Li₃Cu₄S₄ (#10)
functional: r²SCAN+rVV10
formation energy from the elements: -0.7 eV atom⁻¹

Cs₂RbAu₃P₂ (#166)
functional: r²SCAN+rVV10
remark: without LO-TO splitting
top zone-centre optical mode: 325 1/cm

Na₄Si₅O₁₂ (#46)
functional: r²SCAN+rVV10
average volume per atom: 13 Å3/atom

MoH2 (Fm-3m)
functional: r2SCAN
formation energy from the elements: 0.1 eV atom⁻¹

SrTh(O2)3 (Pm-3)
functional: r2SCAN
mass density: 6.76 g/cc
cohesive energy: 5.40 eV atom⁻¹

PaMnB₂ (#62)
functional: r2SCAN
net magnetization: 0.0 μB/atom

K₂Mg(SeO₃)₂ (#166)
functional: HSE06
average volume per atom: 15 Å3/atom

LiBiSe₂ (#43)
functional: r²SCAN+rVV10
calculated electronic band gap: 0.8 eV

TlOCl (Pmmn)
functional: r2SCAN
electron density-of-states effective mass: 0.28 mₑ
lightest principal electron mass: 0.23 mₑ
maximum directional electron effective mass: 0.35 mₑ
interband spacing to the next-higher band at the electron band edge: 2.46 eV
DOS effective mass md* for holes: 6.97 mₑ
hole effective mass in the lightest direction: 0.91 mₑ

ZnUO4 (Imma)
functional: r²SCAN+rVV10
static dielectric constant κ: 23

Tl₃TaTeS₃ (#160)
functional: r²SCAN+rVV10
calculated electronic band gap: 1.9 eV

TiBeC (#187)
functional: r2SCAN
average volume per atom: 9 Å3/atom

CaPt3O4 (Pm-3n)
functional: r2SCAN
average volume per atom: 12 Å3/atom

Th₃GeC (#63)
functional: r2SCAN
net magnetization: 0.0 μB/atom

RaAgO₂ (#63)
functional: r²SCAN+rVV10
net magnetization: 0.0 μB/atom

GeSeF₂ (#119)
functional: HSE06
calculated direct band gap: 0.82 eV